First-principles data

| Formula | Case | Method | Remark | Energy relative to the polar form [meV per 4-atom cell] |
|---|---|---|---|---|
| SnS-type SnSe monolayer | at +4% strain along the armchair axis with the other axis held, in a form with the polar displacement turned along the zigzag axis, on the polar form's lattice | GGA-PBEsol | not checked against measurements | 15.62 |